Calculated properties

At the PBE level, hexagonal Cd2AsI in P-6m2 shows a N(E) within ~0.2 eV of EF of 0.227 states/eV per atom and a Fermi velocity averaged over the Fermi surface of 4.747 10⁵ m/s.
At the PBE level, NbN in Fm-3m (on the lattice of HfN) shows a N(E) within ~0.2 eV of EF of 0.547 states/eV per atom.
According to PBE, tetragonal PtPd2NiGe2 in P-4m2 has a N(E) within ~0.2 eV of EF of 0.178 states/eV per atom.
At the r2SCAN level, rhombohedral Co3PdSi4 in R3 (-1% biaxial strain in the (10-10) plane) shows a N(E) within ~0.2 eV of EF of 0.401 states/eV per atom.
At the r²SCAN+D3(BJ) level, NbPtS2Se2 in P3m1 shows a N(E) within ~0.2 eV of EF of 0.397 states/eV per atom.
At the r2SCAN level, L12 ScPd3 in Pm-3m shows a N(E) within ~0.2 eV of EF of 0.581 states/eV per atom and a Fermi velocity averaged over the Fermi surface of 4.015 10⁵ m/s.
At the PBE+D3(BJ) level, TaAsBr in R3m (at 1 GPa) (remark: doubtful: the average over energy may be far from the value at the Fermi level itself, and can even change the other way) shows a N(E) within ~0.2 eV of EF of 0.507 states/eV per atom.
According to PBE, rhombohedral InGaP2 in R-3m has a N(E) within ~0.2 eV of EF of 0.553 states/eV per atom and a Fermi velocity averaged over the Fermi surface of 6.855 10⁵ m/s.
At the PBEsol level, MnNbO2S2 in Pm (at 8 GPa) shows a N(E) within ~0.2 eV of EF of 0.542 states/eV per atom, a near-EF spin polarization of -15.75 % and a maximum local spin moment of 2.560 Bohr magnetons.
At the PBE level, orthorhombic AuIn in Imma shows a N(E) within ~0.2 eV of EF of 0.272 states/eV per atom and a Fermi velocity averaged over the Fermi surface of 10.47 10⁵ m/s.
At the LDA (VWN) level, hexagonal WC in P63mc (+3.6% biaxial strain in the (0001) plane) shows a N(E) within ~0.2 eV of EF of 0.433 states/eV per atom.
According to optB88-vdW, tetragonal CdSn2CuO4 in P4mm (remark: doubtful) has a N(E) within ~0.2 eV of EF of 0.174 states/eV per atom.